At the r²SCAN+rVV10 level, Ba2Sc2Bi2P (I4/mmm) shows an interband imaginary permittivity ε″ at 0.5 eV of 20, an interband imaginary permittivity ε″ at 0.75 eV of 7.2, an interband imaginary permittivity ε″ at 1 eV of 5.6, an interband imaginary permittivity ε″ at 1.25 eV of 8.7, an interband imaginary permittivity ε″ at 1.5 eV of 8.3 and an interband imaginary permittivity ε″ at 2 eV of 12.
At the r²SCAN+rVV10 level, AuIn2Te (No. 166) shows an interband imaginary permittivity ε″ at 0.5 eV of 59, an interband imaginary permittivity ε″ at 0.75 eV of 49, an interband imaginary permittivity ε″ at 1 eV of 48, an interband imaginary permittivity ε″ at 1.25 eV of 37, an interband imaginary permittivity ε″ at 1.5 eV of 28 and an interband imaginary permittivity ε″ at 2 eV of 19.
According to r2SCAN meta-GGA, Sr2PtCuGa4 (No. 38) has an interband imaginary permittivity ε″ at 0.5 eV of 70, an interband imaginary permittivity ε″ at 0.75 eV of 44, an interband imaginary permittivity ε″ at 1 eV of 28, an interband imaginary permittivity ε″ at 1.25 eV of 23, an interband imaginary permittivity ε″ at 1.5 eV of 21 and an interband imaginary permittivity ε″ at 2 eV of 12.
According to r²SCAN+rVV10, La4SbTe3 (No. 139) has an interband imaginary permittivity ε″ at 3 eV of 5.4 and an interband imaginary permittivity ε″ at 5 eV of 9.4.
According to r2SCAN meta-GGA, Eu3Pd2 (No. 148) has an interband imaginary permittivity ε″ at 0.5 eV of 54, an interband imaginary permittivity ε″ at 0.75 eV of 34, an interband imaginary permittivity ε″ at 1 eV of 28, an interband imaginary permittivity ε″ at 1.25 eV of 24, an interband imaginary permittivity ε″ at 1.5 eV of 20 and an interband imaginary permittivity ε″ at 2 eV of 15.
At the r2SCAN meta-GGA level, CaRu6P4 (P-6m2) shows an interband imaginary permittivity ε″ at 3 eV of 17 and an interband imaginary permittivity ε″ at 5 eV of 9.3.
According to r2SCAN meta-GGA, Ca7Tl3N2 (No. 65) has an interband imaginary permittivity ε″ at 0.5 eV of 10, an interband imaginary permittivity ε″ at 0.75 eV of 6.5, an interband imaginary permittivity ε″ at 1 eV of 5.6, an interband imaginary permittivity ε″ at 1.25 eV of 6.3, an interband imaginary permittivity ε″ at 1.5 eV of 14 and an interband imaginary permittivity ε″ at 2 eV of 14.
According to r2SCAN meta-GGA, MgZnAl (No. 189) has an interband imaginary permittivity ε″ at 0.5 eV of 116, an interband imaginary permittivity ε″ at 0.75 eV of 60, an interband imaginary permittivity ε″ at 1 eV of 57, an interband imaginary permittivity ε″ at 1.25 eV of 41, an interband imaginary permittivity ε″ at 1.5 eV of 34 and an interband imaginary permittivity ε″ at 2 eV of 26.
At the r2SCAN meta-GGA level, BaPd2As2 (P4/mmm) shows an interband imaginary permittivity ε″ at 0.5 eV of 26, an interband imaginary permittivity ε″ at 0.75 eV of 19, an interband imaginary permittivity ε″ at 1 eV of 14, an interband imaginary permittivity ε″ at 1.25 eV of 9.9, an interband imaginary permittivity ε″ at 1.5 eV of 9.9 and an interband imaginary permittivity ε″ at 2 eV of 9.6.
At the r2SCAN meta-GGA level, V2W2Cr (C2/m) shows an interband imaginary permittivity ε″ at 0.5 eV of 131, an interband imaginary permittivity ε″ at 0.75 eV of 54, an interband imaginary permittivity ε″ at 1 eV of 40, an interband imaginary permittivity ε″ at 1.25 eV of 36, an interband imaginary permittivity ε″ at 1.5 eV of 31 and an interband imaginary permittivity ε″ at 2 eV of 28.
At the r2SCAN meta-GGA level, ZrTaRu2 (No. 225) shows an interband imaginary permittivity ε″ at 3 eV of 25 and an interband imaginary permittivity ε″ at 5 eV of 15.
At the r2SCAN meta-GGA level, AgAu2Zn6 (No. 12) shows an interband imaginary permittivity ε″ at 0.5 eV of 64, an interband imaginary permittivity ε″ at 0.75 eV of 33, an interband imaginary permittivity ε″ at 1 eV of 29, an interband imaginary permittivity ε″ at 1.25 eV of 24, an interband imaginary permittivity ε″ at 1.5 eV of 18 and an interband imaginary permittivity ε″ at 2 eV of 13.